DFT results

an unsupported 6-cation-layer (010) slab cleaved from ferroelectric o-Hf<sub>0.5</sub>Zr<sub>0.5</sub>O<sub>2</sub> (Pca21) (c as the polar axis, Hf layers alternating with Zr layers, each surface carrying 2 adsorbed NH<sub>3</sub> per 27 Å²) was studied in LDA on r2SCAN+rVV10 geometries (remark: not checked against measurements; the bare film is only metastable), where its energy of adsorption on the initially bare film, per NH<sub>3</sub> (negative when energetically favoured) equals -1.654 eV.
an unsupported 6-cation-layer (010) slab cleaved from ferroelectric o-HfO<sub>2</sub> (Pca21) (c is the polar axis, O adatoms bound as peroxide, 1 per 26 Å² on each surface) was studied in r2SCAN+rVV10 (remark: not checked against measurements; the bare film is only metastable), where its peroxide formation energy per added O, referenced to the clean slab and O<sub>2</sub> (negative = exothermic) equals 0.021 eV and its ionisation energy minus that of the adsorbate-free film (taken from the bulk valence band edge, mean of both sides) equals -0.03 eV.
Within HSE06 on r2SCAN+rVV10 geometries, a vacuum-separated ZrO<sub>2</sub> (110) slab containing 6 cation planes and constructed from the tetragonal structure (space group P42/nmc) (indexed with a = 3.6 Å, b = 3.6 Å, c = 5.2 Å, 2 × (O → 2 F) per 26 Å² surface cell on each side) (remark: not checked against measurements; the bare film is only metastable; it may have no barrier to the lower form; only metastable) is found to have an E(products) − E(reactants) per O replaced by 2 F when the clean slab reacts with HF and liberates H<sub>2</sub>O of -2.594 eV and an ionisation energy minus that of the adsorbate-free film (taken from the bulk valence band edge, mean of both sides) of 0.17 eV.